DFT results

Crystal; Symmetry; Functional; Volume [Å³/atom]
CoCu2Al8; C2/m; r2SCAN; 14.7
Ta5VMo4; P4/mmm; r2SCAN; 16.5
PrLiO2; #14; MACE-MPA-0 (machine-learned potential); 12.9
SbSe2; P-3m1; rev-vdW-DF2; 25.8